Calculated properties

[the RPA on the rivals' mixture (on r2SCAN's orbitals)] monoclinic hafnium zirconium nitride HfZr5N6 (#12): energy above the rivals' mixture by the RPA = 28 meV per atom
[the RPA on the rivals' mixture (on r2SCAN's orbitals)] ErIrP (Pnma): energy above the rivals' mixture by the RPA = 97 meV per atom
[the RPA on the rivals' mixture (on r2SCAN's orbitals)] orthorhombic Ti3SiN (#63): energy above the rivals' mixture by the RPA = -31 meV per atom
[the RPA on the rivals' mixture (on r2SCAN's orbitals)] Zr4CN3 (R-3m): energy above the rivals' mixture by the RPA = 15 meV per atom
[the RPA on the rivals' mixture (on r2SCAN's orbitals)] Sr3Ni4Ge4 (Immm): energy above the rivals' mixture by the RPA = 29 meV per atom
[the RPA on the rivals' mixture (on r2SCAN's orbitals)] monoclinic Hf6CN5 (#12): energy above the rivals' mixture by the RPA = 7 meV per atom
[the RPA on the rivals' mixture (on r2SCAN's orbitals)] trigonal magnesium cadmium sulfide Mg5CdS6 (#157): energy above the rivals' mixture by the RPA = 31 meV per atom
[the RPA on the rivals' mixture (on r2SCAN's orbitals)] Al7C3N3 (P63mc): energy above the rivals' mixture by the RPA = 114 meV per atom
[the RPA on the rivals' mixture (on r2SCAN's orbitals)] Hf4ZrN5 (I4/m): energy above the rivals' mixture by the RPA = 40 meV per atom
[the RPA on the rivals' mixture (on r2SCAN's orbitals)] D8m W5Si3: energy above the rivals' mixture by the RPA = 12 meV per atom
[the RPA on the rivals' mixture (on r2SCAN's orbitals)] monoclinic hafnium vanadium carbide Hf2V2C3 (#12): energy above the rivals' mixture by the RPA = 32 meV per atom
[the RPA on the rivals' mixture (on r2SCAN's orbitals)] monoclinic lead titanium oxide PbTi2O6 (#12): energy above the rivals' mixture by the RPA = 24 meV per atom